First-principles data

- SrCu₂Ga₃ (Cmcm, No. 63): DFT-r2SCAN mean interband ε2 from 800 to 2500 nm 31
- Sc₂ZnAl₅ (Pbam, No. 55): DFT-r2SCAN mean interband ε2 from 800 to 2500 nm 17
- Nb₃Cr₈Al (R3m, No. 160): DFT-r2SCAN mean interband ε2 from 800 to 2500 nm 45
- In3Te4 (C2/m): r2SCAN+rVV10 mean interband ε2 from 800 to 2500 nm 9.8
- Fe4Pt5Al (P4/mmm): DFT-r2SCAN mean interband ε2 from 800 to 2500 nm 24
- ZrTi₂CuN (P4/mmm, No. 123): DFT-r2SCAN mean interband ε2 from 800 to 2500 nm 27
- V2Cr2Al (R-3m): DFT-r2SCAN mean interband ε2 from 800 to 2500 nm 28
- HfZrAs (Pnma): DFT-r2SCAN mean interband ε2 from 800 to 2500 nm 29
- Sc3Mg3CuGe2 (P-62m): DFT-r2SCAN mean interband ε2 from 800 to 2500 nm 26
- BaCaZnIn (F4̄3m, No. 216): DFT-r2SCAN mean interband ε2 from 800 to 2500 nm 26
- Ba₂In₂Ga (C2/m, No. 12): DFT-r2SCAN mean interband ε2 from 800 to 2500 nm 22
- ThAsTe (P4/nmm): r2SCAN+rVV10 mean interband ε2 from 800 to 2500 nm 3.3